Calculated properties

Calculations on bromine at the sulfur position in Hg2STe (#122) (1 out of 8) with r²SCAN+D3(BJ)-ATM yield a computed energy of the lowest unoccupied state relative to the highest occupied state of 0.000 eV. With HSE06, we obtain for a neutral silicon-site vacancy (site 7 of 8) in SnGe2Si4 (#44) (28 atoms/cell) a computed energy of the lowest unoccupied state relative to the highest occupied state of 0.000 eV.